Q: What does rev-vdW-DF2 give for Mo((CH3)3CN)2(N(CH3)2)2 adsorbed on Mo(110) precovered with 9.1 CO per nm² (1.75 nm² cell) (remark: this method missed its lab check on clean surfaces; it binds differently on the clean surface)?
A: The change in adsorption energy relative to the clean surface (positive = weaker binding) is 3.45 eV.

Task: estimate the harmonic transition-state theory on r2SCAN+rVV10//rev-vdW-DF2 result for O3(ads) → O2(ads) + O(ads) on Ru(0001) at a Cl precoverage of 5.9 nm⁻² (1.02 nm² cell) (remark: the same calculation in rev-vdW-DF2 missed its lab check on clean surfaces' barriers; no saddle, as the path falls straight to the products).
Answer: log10 of the reverse rate coefficient in s⁻¹ per surface site at 300 °C, for unit coverages of the reacting species -12.8 and common logarithm of the reaction probability per surface collision from the gas phase at 300 °C, layer blocking not included 0.0

Task: estimate the HSE06 ΔSCF result for an O atom (bonded to 3 Al at 1.73 to 1.82 Å; 3.3 Å from the defect's centre; 4.1 Å into the amorphous Al2O3 from the interface) at an O vacancy with 2 N in place of 2 O beside it (charge +5; spin moment 1 μB; 0.9 Å into the amorphous Al2O3 from the interface) in a stack of non-crystalline Al2O3 layer over a non-crystalline InGaZn4O7 underlayer (remark: atoms' shifts narrowly missed their lab check; one small model of the interface; the mean of any spin-split line; includes a wider rearrangement of the stack; atoms move off their sites).
Answer: O 1s chemical shift from the average binding energy in the bulk-like region of the amorphous Al2O3 in the absence of the defect 1.67 eV

Q: What does rev-vdW-DF2 give for the band of the rock of CH3 bonded to C (mixed with the rock of CH3 bonded to N; the higher in wavenumber of 2 such; one mode per cell) at the reacting site after the step N-H* + Hf(NEtMe)4 → N-Hf(NEtMe)3* + HNEtMe on β-Si3N4(0001) with surface densities of 6.0 nm⁻² for NH2 and 6.0 nm⁻² for NH (1.5 nm² cell) (remark: such values missed their lab check in r2SCAN+rVV10; the product may have lower forms)?
A: The harmonic frequency is 1053 cm-1.

Q: What does HSE give for an oxygen divacancy in monoclinic InGaZnO4 (P2/m) (Ga and Zn ordered in rows, charge +1, spin 1/2, on the O site with 3 In and 1 Zn at a mean 2.12 Å and the O site with 3 In and 1 Zn at a mean 2.12 Å, about C2h symmetry, nucleus: Ga with 5 O at 1.88 to 2.15 Å, 3.62 Å from the atom with the most spin, mean of 4 alike) (remark: this charge is never the stable one; the isotropic part lacks core polarization)?
A: The isotropic hf interaction constant a of ⁶⁹Ga is 15.1 MHz and the dipolar hyperfine coupling T(⁶⁹Ga) (A∥ = A_iso + 2T) is 0.15 MHz.

Task: estimate the one-shot HSE06 on r2SCAN+rVV10 orbitals and geometries result for a free-standing (101) slab of polar orthorhombic (Pca21) HfO2 with 8 cation layers (polar axis c, with 1 H2O taken up on each face and 1 × (H⁺ taken off on the positive face and H⁺ added on the negative face) per 36 Å² cell) (remark: not checked against measurements; the bare film is only metastable).
Answer: energy change per cell on H2O uptake, relative to the bare film (negative if favourable) -4.767 eV

Q: What does PBEsol on r2SCAN geometries give for vacancy-mediated Sc diffusion in cubic RhAl (Pm-3m) (on Al's site, paired with a vacancy of Al) (remark: not checked against measurements)?
A: The binding energy of the solute–vacancy pair (positive values mean binding) is 0.03 eV.

Q: What does CCSD(T)//ωB97X-D3(BJ) give for the gas-phase dissociative ionization e⁻ + SiI(NMe2)2 → Si(NMe2)2 + I⁺ + 2 e⁻ (remark: not checked against measurements)?
A: The thermodynamic threshold (T = 0 K) is 11.65 eV.

Q: What does rev-vdW-DF2 give for the reaction H2* → 2 H* on Si-terminated PtSi(011) (axes b < a < c) precovered with 12.7 Pt per nm² (1.58 nm² cell) (remark: the layer has a lower arrangement that the search missed; the surface itself rearranges; counts from the reactant's rearranged layer; the layer is metastable)?
A: The dTS(H–H) of the breaking bond is 1.12 angstrom, the magnitude of the imaginary frequency at the transition state in the rigid-slab approximation is 665 cm-1, the net adsorbate charge at the transition state from Bader analysis is 0.08 e and the ZPE difference between transition state and initial state is -0.05 eV.

Q: What does HSE give for V_O + N near the interface of a-SiO2 on a-InGaZnO4 (model 2) (2.3 Å into the amorphous InGaZnO4 from interface 1) (remark: one site in one model; a metastable level; the glass itself may hold the carrier; a nearby site is lower; a lower state of another sort isn't counted; includes a wider rearrangement of the stack; an unsure charge correction; this method missed its lab check)?
A: The E(+4/+3) − EV, with EV of amorphous InGaZnO4 is 2.33 eV.

Task: estimate the PBEsol ΔSCF on r2SCAN+rVV10 geometries result for a surface O atom (bonded to Si, and to Si of the adsorbate; level with the adsorbate-free surface's top heavy atom) beside the adsorbed product of the step O-H* + SiH3(NiPr2) → O-SiH3* + HNiPr2 on Si0.5Ge0.5(100) with all dimers as OH–Si–Ge–H, alternating in orientation along the row (coverage 0.82 per nm²) (remark: its lab check passed, but had no case like this; one random arrangement of the alloy; the product may have lower forms).
Answer: binding energy Eb of the oxygen 1s level with respect to the vacuum level of the surface without adsorbates (calibrated to one measured line) 536.11 eV

Task: estimate the RPBE on r2SCAN geometries result for osmium impurity atoms dissolved in cubic Ni3Si (Pm-3m) (rich limits set by the pure elements or spontaneous vacancies, ignoring other compounds) (remark: not checked against measurements; this route is in doubt).
Answer: equilibrium activation energy for diffusion by the interstitial mechanism, relative to its most stable site (Ni-rich limit) 4.06 eV and equilibrium activation energy for diffusion by the interstitial mechanism, relative to its most stable site (Si-rich limit) 4.63 eV

Task: estimate the r²SCAN result for an O atom (bonded to 1 In and 2 Ga; 3.50 Å from the defect) at interstitial H (charge -1; as H on metal; nearest metals Ga at 1.5 Å, Ga at 3.0 Å, Ga at 3.0 Å, Ga at 3.2 Å and Ga at 3.3 Å) in a-InGaO (In:Ga = 1:5) (remark: such values missed their lab check; a learned potential made the glass; usually not the lowest form at this charge).
Answer: ¹⁷O QCC (C_Q) 5.99 MHz and EFG tensor asymmetry 0.31

Q: What does rev-vdW-DF2 give for the band of the O-H stretch of hydrogen-bonded OH bonded to Si (one mode per cell) at the reacting site before the step O-MoOCl3* + H2O → O-MoOCl2(OH)* + HCl (earlier: MoOCl4 binds at O-H and loses Cl as HCl) on (101) surface of α-cristobalite SiO2 with 4.9 Q³ silanols/nm² (1.6 nm² cell)?
A: The average length of the stretching bonds is 0.979 angstrom.

Q: What does r²SCAN give for an isolated 0.76 nm thick (111) slab of cubic CoSi (P213) (12 atomic layers, unlike faces with the top one Co-terminated and cut 0.71 Å above the next Si layer, with 3 O atoms/nm² adsorbed in an ordered layer on the top face) (remark: magnetic here, unlike the bulk, perhaps spuriously; functionals differ widely on its moments)?
A: The electronic density of states D(EF) per atom of the conducting material is 0.139 states/(eV atom).

Task: estimate the DD-PBE0 on HSE06 geometries result for Mn on Hf's site in HfZrO4 (Pc) (polar orthorhombic phase, Hf and Zr in alternate (001) planes, charge -1, spin 2, about C1 symmetry, nucleus: O with 2 Zr at 2.07 to 2.17 Å, 1 Hf at 2.15 Å and 1 Mn at 2.44 Å, 2.44 Å from the atom with the most spin).
Answer: Fermi contact hyperfine coupling a_iso of ¹⁷O -6.59 MHz, ¹⁷O dipolar hyperfine coupling T (A∥ = a_iso + 2T) -1.74 MHz, quadrupolar coupling constant χ of oxygen-17 -1.61 MHz and net spin within the atom's Voronoi cell 0.037 electrons

Q: What does HSE give for a defect pair of Te at a substitutional site and Bi at a substitutional site in diamond cubic Si (charge 0, spin 1/2, about C3v symmetry, nucleus: Si with 4 Si at 2.36 Å, 4.48 Å from the atom with the most spin, mean of 3 alike, the lower in isotropic coupling's size of 2 such) (remark: probably depends on the cell's size; the isotropic part lacks core polarization)?
A: The weakest principal silicon-29 hyperfine coupling is -13.8 MHz, the ²⁹Si principal hyperfine coupling constant (intermediate in magnitude) is -13.8 MHz and the largest-magnitude principal component of A(²⁹Si) is -14.2 MHz.

Q: What does r2SCAN on HSE06 geometries give for Zn at the Ti position in rutile TiO2 (P42/mnm) (charge -1, spin 1/2, about Cs symmetry, nucleus: O with 3 Ti at 1.93 to 1.98 Å, 2.68 Å from the atom with the most spin, mean of 2 alike) (remark: this charge is never the stable one)?
A: The quadrupolar coupling constant χ of oxygen-17 is 1.40 MHz and the net spin within the atom's Voronoi cell is 0.031 electrons.

Task: estimate the RPBE//rev-vdW-DF2 result for H2O(ads) → OH(ads) + H(ads) on Rh(111) at a F precoverage of 11.9 nm⁻² (1.01 nm² cell).
Answer: forward barrier Ea,fwd, referenced to the adsorbed reactant 2.57 eV, Ea,rev (from separately adsorbed products) 0.45 eV, apparent activation barrier, referenced to the gas-phase reactant 1.81 eV and transition-state energy relative to that on the clean surface, both referenced to the gas phase 0.88 eV

Task: estimate the r2SCAN-D4//ωB97X-D3(BJ) result for the pre-reaction complex of the gas-phase reaction WCl5 + Si(OSiH3)3 → WCl4 + SiCl(OSiH3)3 (triplet; second reactant: a molecular model of an E′ centre, which is a threefold Si with an unpaired electron; surface modeled: silica) (remark: not checked against measurements; strong spin-orbit coupling is left out).
Answer: enthalpy at 298 K with respect to the infinitely separated reactants -45.6 kJ/mol

Task: estimate the PBEsol ΔSCF on r2SCAN+rVV10 geometries result for a Br atom (bonded to H, and to Zr of the surface) of intact adsorbed HBr on hydroxylated monoclinic ZrO2(-111), with 4.5 bridging OH per nm² (coverage 0.75 per nm²) (remark: not checked against measurements; at best metastable, as a reacted form is lower).
Answer: Br 3d5/2 BE shift (reference: Br attached to H in HBr vapor) -1.07 eV

Q: What does RPBE//rev-vdW-DF2 give for SiH3CH3 on CH3-covered, Si-terminated CoSi2(111) (CH3 coverage 5.4 nm⁻²) (1.12 nm² cell) (remark: the same calculation in rev-vdW-DF2 missed its lab check on clean surfaces; the surface itself rearranges)?
A: The Ead (negative = bound) is 0.22 eV and the change in adsorption energy relative to the clean surface (positive = weaker binding) is 0.08 eV.

Q: What does r2SCAN ΔSCF on r2SCAN+rVV10 geometries give for a Cl atom (bonded to Ga of the surface; accepting 3 H bonds from O) of reacted HCl (split into Cl (on Ga) and H (on O)) on OH-covered β-Ga2O3(010) (terminal hydroxyl density 5.8 nm⁻², bridging hydroxyl density 5.8 nm⁻²) (coverage 0.73 per nm²) (remark: not checked against measurements; other products may be lower)?
A: The Cl 2p3/2 BE shift (reference: Cl attached to H in HCl vapor) is -4.03 eV, the initial-state contribution to the Cl 2p3/2 core-level shift relative to Cl bonded to H in gas-phase HCl is -1.47 eV and the final-state term of ΔBE(Cl 2p3/2) vs. gas-phase HCl (reference Cl bonded to H) is -2.56 eV.

Q: What does r2SCAN with a full core hole give for an O atom (neighbours Ga at 1.90 Å (which has 4 O), Ga at 1.99 Å (5 O), In at 2.14 Å (6 O), In at 2.60 Å (5 O); 2.51 Å from the defect) at an O vacancy (charge 0; the missing O was bonded to 1 In and 2 Ga; nearest metals Ga at 1.3 Å, In at 1.9 Å, Ga at 2.0 Å, Zn at 3.3 Å and Ga at 3.4 Å) in a-InGaZnO (In:Ga:Zn = 1:4:1) (1 eV broadening, energy scale calibrated to ZnO's measured peak) (remark: not checked against measurements; a learned potential made the glass)?
A: The O K-edge XANES peak height (absolute cross section, peak 1 of 3) is 1.36 Mb, the σ_abs at O K-edge peak 2 of 3 is 0.56 Mb and the photoabsorption cross-section σ at the 3rd of 3 O K-edge peaks is 0.64 Mb.